DFT results

When SiCl4 adsorbed on the Mo (110) facet is calculated with detailed balance with unit sticking on rev-vdW-DF2 (remark: this method missed its lab check on binding energies), the log10 of the desorption rate constant in s⁻¹ (200 °C) is 9.3, the log10 of the desorption rate constant in s⁻¹ (300 °C) is 10.3 and the log10 of the desorption rate constant in s⁻¹ (400 °C) is 11.0. We ran detailed balance with unit sticking on r²SCAN+rVV10//rev-vdW-DF2 on adsorbed cyclo[CH(SiCl3)CHCHCHCH] on the Ni-terminated δ-Ni2Si(100) surface (axes b < a < c) (remark: the same calculation in rev-vdW-DF2 missed its lab check on binding energies) and found that its log10 of the desorption rate constant in s⁻¹ (200 °C) is -6.7, its log10 of the desorption rate constant in s⁻¹ (300 °C) is -2.2 and its log10 of the desorption rate constant in s⁻¹ (400 °C) is 0.8. When adsorbed CH3NH2 on the Mo–Si-terminated t-MoSi2(110) surface (t = tetragonal) is calculated with detailed balance with unit sticking on rev-vdW-DF2 (remark: this method missed its lab check on binding energies), the log10 of the desorption rate constant in s⁻¹ (200 °C) is 3.0, the log10 of the desorption rate constant in s⁻¹ (300 °C) is 5.3 and the log10 of the desorption rate constant in s⁻¹ (400 °C) is 6.9. We ran detailed balance with unit sticking on RPBE//rev-vdW-DF2 on CH2CHCHCH2 adsorbed on Ru(10-11) (remark: the same calculation in rev-vdW-DF2 missed its lab check on binding energies) and found that its log10 of the desorption rate constant in s⁻¹ (200 °C) is 4.4, its log10 of the desorption rate constant in s⁻¹ (300 °C) is 6.8 and its log10 of the desorption rate constant in s⁻¹ (400 °C) is 8.5. When Rh(CH2CHCH2)(CO)2 adsorbed on the Rh (111) facet is calculated with detailed balance with unit sticking on optB88-vdW//rev-vdW-DF2 (remark: the same calculation in rev-vdW-DF2 missed its lab check on binding energies), the log10 of the desorption rate constant in s⁻¹ (200 °C) is -15.5, the log10 of the desorption rate constant in s⁻¹ (300 °C) is -9.7 and the log10 of the desorption rate constant in s⁻¹ (400 °C) is -5.6. When HN(CH3)2 on Al-terminated θ-CuAl2(001) is calculated with detailed balance with unit sticking on r²SCAN+rVV10//rev-vdW-DF2 (remark: the same calculation in rev-vdW-DF2 missed its lab check on binding energies), the log10 of the desorption rate constant in s⁻¹ (200 °C) is 3.8, the log10 of the desorption rate constant in s⁻¹ (300 °C) is 6.0 and the log10 of the desorption rate constant in s⁻¹ (400 °C) is 7.6.